DFT results

Q: What does r2SCAN+rVV10 give for amorphous LaTiOx (La:Ti = 50:50) (remark: a learned potential made the glass)?
A: The Cahill–Pohl κ_min at 300 K is 0.89 W m-1 K-1, the κ_min (Cahill-Pohl, high-T limit) is 0.99 W m-1 K-1, the longitudinal sound velocity v_l is 5.12 km s⁻¹ and the shear wave velocity is 2.60 km s⁻¹.

Task: estimate the r2SCAN+rVV10 result for amorphous Ge–Te–Se (20 at.% Ge, 74 at.% Te and 6 at.% Se) (remark: a learned potential made the glass; this method failed its lab check; its conductivities tend to be low).
Answer: Allen–Feldman thermal conductivity κ_AF at T = 600 K 0.124 W m-1 K-1

Q: What does r2SCAN+rVV10 give for amorphous Ge–P–Se–S (36 at.% Ge, 7 at.% P, 51 at.% Se and 6 at.% S) (remark: a learned potential made the glass; this method failed its lab check; its conductivities tend to be low)?
A: The κ_AF at 300 K is 0.172 W m-1 K-1 and the 300 K thermal diffusivity is 0.124 mm²/s.

Task: estimate the r2SCAN meta-GGA result for amorphous Ni–Si (64 at.% Ni and 36 at.% Si) (remark: a learned potential made the glass; some cells are partly ordered).
Answer: harmonic specific heat at 100 K 0.245 J g⁻¹ K⁻¹, harmonic specific heat at 150 K 0.346 J g⁻¹ K⁻¹, harmonic specific heat at 200 K 0.406 J g⁻¹ K⁻¹, harmonic specific heat at 250 K 0.441 J g⁻¹ K⁻¹, harmonic specific heat at 300 K 0.463 J g⁻¹ K⁻¹ and harmonic specific heat at 400 K 0.488 J g⁻¹ K⁻¹